Calculated properties

We ran transition-state theory on optB88-vdW//r2SCAN+rVV10 on tetrakis(tert-butoxo)hafnium adsorbed on a full inhibitor layer of (dimethylamino)trimethylsilane (bound by SiMe3(NMe2) + H* → SiC3H9* + C2H7N; 2.8 per nm²) on non-crystalline SiO$_2$ with 4.1 surface OH groups per square nanometer (lateral cell area 1.45 nm², under 10 Pa of gas) (remark: not checked against measurements; one patch of a glass that a learned potential made; the slab has a lower form; with estimated vibrations) and found that its log10 of the equilibrium fractional coverage by the intact molecule, ignoring reactions (250 °C) is -6.3.